First-principles data

Crystal; Case; Functional; Result
bare (0001) face of ruthenium; reaction AlCl3 → AlCl2* + Cl*, 1.01 nm² cell; r2SCAN+rVV10; "Al-Cl distance at the transition state (a bond that the reaction breaks) 2.46 Å; lower bound on the transition state's imaginary frequency 60 cm-1; zero-point correction to the transition-state energy (relative to the separated reactants) 0.00 eV"
chlorinated α-Al2O3(0001) surface with 5.1 terminal Cl/nm² and 5.1 bridging OH/nm²; etch step *AlCl + HCl(g) → *AlCl-Cl + H (on 1 Cl) (HCl splitting its H-Cl bond), 1.37 nm² cell; r2SCAN+rVV10; "Al-Cl distance at the transition state (a bond that the reaction forms) 2.38 Å; Cl-H distance at the transition state (a bond that the reaction breaks) 1.50 Å; lower bound on the transition state's imaginary frequency 225 cm-1"
NiAl(110) with 4.3 Cl per nm² on the terrace; etch step *AlCl2 + *Cl → AlCl3(g) (the Al is an adatom, and takes Cl from the terrace), 0.92 nm² cell; r2SCAN+rVV10; "Al-Cl distance at the transition state (a bond that the reaction forms) 3.24 Å; Ni-Cl distance at the transition state (a bond that the reaction breaks) 3.49 Å; lower bound on the transition state's imaginary frequency 90 cm-1"